Mg2NiSi [P63/mmc] was studied in HSE06, where its density of electronic states g(E) within roughly 0.4 eV on either side of the Fermi level equals 0.249 states/eV per atom.